DFT results

PET-OMat-S (machine-learned potential) predicts that monoclinic Co2Ni2SiGe3 [Pm] has a volume of 13.1 Å³ per atom.